Task: estimate the r2SCAN result for WTa$_{3}$ (Cmmm).
Answer: calculated bandgap energy 0.0 eV

Q: What does HSE06 give for TiTaW$_{2}$Mo$_{4}$ (R-3m)?
A: The calculated bandgap energy is 0.0 eV.

Task: estimate the PBEsol result for Sb3AlPAs3 (R3m).
Answer: calculated bandgap energy 0.0 eV

Q: What does B3PW91 give for CsY$_{2}$TlS$_{4}$ (P-6m2)?
A: The calculated bandgap energy is 3.2 eV.

Task: estimate the PBEsol result for wurtzite MgTe (at 3 GPa).
Answer: calculated bandgap energy 2.7 eV
Experimentally, MgTe (β, wurtzite, P63mc) at ambient pressure has a band gap of 3.49 eV (direct).

Task: estimate the HSE06 result for Mo$_{2}$Cu$_{3}$Ag$_{3}$ (Amm2).
Answer: calculated bandgap energy 0.0 eV

Task: estimate the AM05 result for Sn2CN4 (Aea2).
Answer: calculated bandgap energy 1.8 eV

Q: What does HISS+SOC give for Pb$_{5}$HgSe$_{6}$ (C2/m)?
A: The calculated bandgap energy is 0.6 eV.